Calculated properties

formula & space group & functional & bulk modulus [GPa] \\
\hline
rhombohedral RbBS$_{2}$ & #167 & r2SCAN+rVV10 & 19 \\
La2Zn5In & Amm2 & DFT-PBEsol & 70 \\
cubic CaPb$_{15}$Se$_{16}$ & #229 & r2SCAN+rVV10 & 54 \\
monoclinic InSbSe & #11 & r2SCAN+rVV10 & 21 \\
PtGe2 & Pnnm & DFT-r2SCAN & 126 \\
monoclinic Sc$_{4}$HfN$_{5}$ & #12 & DFT-r2SCAN & 226 \\
Co2RuSn & Fm-3m & DFT-r2SCAN & 177 \\
Ruddlesden–Popper Cs$_{3}$Pb$_{2}$Br$_{7}$ & - & r2SCAN+rVV10 & 18 \\